Computed values

- WRuAl2 in Ama2: AM05 (remark: doubtful) density of states within about 0.2 eV of the Fermi level 0.563 states/eV per atom
- SrWO3 in Pm-3m: PBEsol density of states within about 0.4 eV of the Fermi level 0.325 states/eV per atom, highest zone-centre vibration of the computed cell 753.0 cm⁻¹
- Sn2Pb5Si in R3m: PBEsol volume 36.7 Å³/atom
- half-Heusler LuNiSb, under 4 GPa pressure: r²SCAN calculated smallest direct gap 1.396 eV
- Mg5Zn in R32: PBEsol volume 20.7 Å³/atom
- PbZn4S2Se3 in R3m: PBEsol hole mass (harmonic mean over directions) 0.378 m_e
- HfGeO4 (hafnium germanate) in P-42_1m: r²SCAN mean electron mass 0.47 m_e
- SrCaIr4Ge4 in Cmmm: PET-OMAD-S (machine-learned potential) transverse speed of sound in a polycrystal 2.464 km/s, elastic Debye temperature 310.7 K
- SrPbTe2 in R-3m: PBEsol (remark: without LO-TO splitting) top optical phonon 125 cm-1
- SrCaLa2Pt in P4/mmm: HSE06 volume 39.6 Å³/atom
- CaAgF4 in I4/mcm: PET-MAD-S 1.6 (machine-learned potential) volume 13.7 Å³/atom
- Al3AsSb2 in P3m1, (0001)-plane biaxial strain: -0.8%: LDA energy relative to the unstrained cell 1.400 meV/atom, mean in-plane stress, positive in tension -1.071 GPa
- Sr2La2Ag2SeS5 in Cm: PBEsol transverse speed of sound in a polycrystal 2.204 km/s, elastic Debye temperature 252.1 K
- Ta2NbRu in P4/mmm: HSEsol+SOC (remark: without LO-TO splitting) top optical phonon 264 cm-1
- YScInAl in P4mm: r²SCAN volume 22.8 Å³/atom
- W2PtPd3 in Pmm2: PET-MAD-S 1.6 (machine-learned potential) lowest optical phonon at the zone centre (negative if imaginary) 65.98 cm⁻¹